Simulation summary

1. baddeleyite-type HfO2, Se on the O site (Se(O)), 3-coordinate O site, mean O–Hf bond length 2.08 Å, spin-only moments 1 μB (charge +1) and 0 μB (charge 0): HSE06 + one-dimensional multiphonon theory (remark: it has rearranged away from the named sites; one charge is never the lowest (negative U); other routes probably dominate; such values missed their lab check badly, and real capture can be far faster) direct multiphonon capture cross-section at 300 K (electron capture at charge +1) 1.9e-24 cm², direct multiphonon capture cross-section at 450 K (electron capture at charge +1) 1.7e-22 cm², direct multiphonon capture coefficient at 300 K (electron capture at charge +1) 1.8e-17 cm³/s
2. wurtzite GaN (P63mc, #186), As on the Ga site (As(Ga)), net magnetization 1 μB (q = +1), 0 μB (q = 0): HSE06 + one-dimensional multiphonon theory (remark: one charge is never the lowest (negative U); one vibration describes it poorly; from an extrapolated curve; such values missed their lab check badly, and real capture can be far faster) direct multiphonon capture cross-section at 300 K (hole capture at charge 0) 5e-20 cm², direct multiphonon capture cross-section at 150 K (hole capture at charge 0) 1.7e-20 cm², direct multiphonon capture cross-section at 450 K (hole capture at charge 0) 1.6e-19 cm², direct multiphonon capture coefficient at 300 K (hole capture at charge 0) 5.1e-13 cm³/s, activation energy of the capture cross-section near 300 K (hole capture at charge 0) 0.06 eV
3. 4H-SiC, vacancy-Ti pair (V(C)–Ti(Si)), at the h site of C and the k site of Si, spin moment 1 μB in charge state +1 and 0 μB in charge state 0: HSE06 + one-dimensional multiphonon theory (remark: the spin is unsure; such values missed their lab check badly, and real capture can be far faster) direct multiphonon capture cross-section at 300 K (hole capture at charge 0) 1.3e-19 cm², direct multiphonon capture cross-section at 150 K (hole capture at charge 0) 8.1e-20 cm², direct multiphonon capture cross-section at 450 K (hole capture at charge 0) 2.7e-19 cm², direct multiphonon capture coefficient at 300 K (hole capture at charge 0) 1.2e-12 cm³/s, activation energy of the capture cross-section near 300 K (hole capture at charge 0) 0.04 eV
4. β-Si3N4, Ir in an interstitial position (Ir(i)), spin magnetic moments of 1 and 0 μB in charge states -2 and -3, respectively, metastable in charge state -2: r²SCAN + one-dimensional multiphonon theory with HSE06 coupling (remark: one charge is never the lowest (negative U); the carrier changes its orbital on the way; from an extrapolated curve; other routes probably dominate; such values missed their lab check badly, and real capture can be far faster) direct multiphonon capture cross-section at 300 K (hole capture at charge -3) 2.9e-22 cm²
5. alpha-quartz SiO2, Zn on the Si site (Zn(Si)), spin magnetic moments of 1 and 0 μB in charge states +1 and 0, respectively, metastable in charge state +1: HISS + one-dimensional multiphonon theory with HSE06 coupling (remark: it has rearranged away from the named sites; the same atoms are lower as another defect; one vibration describes it poorly; the carrier changes its orbital on the way; from an extrapolated curve; other routes probably dominate; such values missed their lab check badly, and real capture can be far faster) direct multiphonon capture cross-section at 300 K (hole capture at charge 0) 2.3e-15 cm²
6. InGaZnO4 (P2/m), P on O's site, with its cations ordered, on the O site with 2 Ga + 2 Zn neighbours at a mean 2.03 Å, net spin 1 μB at charge +2 and 0 μB at charge +1: DD-r²SCAN + one-dimensional multiphonon theory with HSE06 coupling (remark: one charge is never the lowest (negative U); depends on where the coupling is taken; such values missed their lab check badly, and real capture can be far faster) direct multiphonon capture cross-section at 300 K (hole capture at charge +1) 1.7e-20 cm²
7. beta-Ga2O3 (C2/m), interstitial C, net spin 1 μB at charge -1 and 0 μB at charge -2: HISS + one-dimensional multiphonon theory with HSE06 coupling (remark: depends on where the coupling is taken; such values missed their lab check badly, and real capture can be far faster) direct multiphonon capture cross-section at 300 K (electron capture at charge -1) 4.8e-21 cm²
8. HfZrO4 (Pc), Co on Hf's site, net spin 3 μB at charge -2 and 2 μB at charge -3: HSE06 + one-dimensional multiphonon theory (remark: other routes probably dominate; such values missed their lab check badly, and real capture can be far faster) direct multiphonon capture cross-section at 300 K (electron capture at charge -2) 8.7e-24 cm², direct multiphonon capture cross-section at 450 K (electron capture at charge -2) 2.9e-22 cm², direct multiphonon capture coefficient at 300 K (electron capture at charge -2) 7.6e-17 cm³/s, activation energy of the capture cross-section near 300 K (electron capture at charge -2) 0.26 eV